compound & symmetry & case & functional & remark & result \\
\hline
fluorinated monoclinic HfO2(-111) surface (18.3 F/nm²) & - & surface F atom (bonded to Hf; 0.5 Å below the adsorbate-free surface's top heavy atom) beside intact adsorbed ClF3, adsorbed at an areal density of 0.76/nm² & PBEsol ΔSCF on r²SCAN+rVV10 geometries & its lab check passed, but had no case like this; the surface is metastable, as it has a lower form; partly dissociated, with a bond stretched by over 18%; a bond of the surface opens & core-level F 1s binding energy (from the vacuum level of the adsorbate-free surface, calibrated to one measured line) 691.07 eV \\
alpha-alumina & R-3c, No. 167 & Ga replacing Al adjacent to an interstitial Cu atom, charge +1, atom: Cu with 6 O at 2.05 to 2.07 Å and 2 Al at 2.18 to 2.20 Å, part of the defect & r2SCAN meta-GGA & - & Bader charge of Cu (ground state) 0.54 e \\
InN (indium nitride) & - & Si replacing N & r²SCAN with HSE06 band edges & a further charge may be stable; this method missed its lab check & lowest stable charge 0.00 e \\
GaAs (gallium arsenide) & - & Sn replacing Ga adjacent to a vacant Ga site, charge -1, spin 1/2, about C1 symmetry, nucleus: Ga with 4 As at 2.45 to 2.48 Å, 2.45 Å from the atom with the most spin & DD-PBE0 on HSE06 geometries & probably depends on the cell's size; sensitive to the k-mesh & net spin on the atom (in its Voronoi cell) 0.011 electrons \\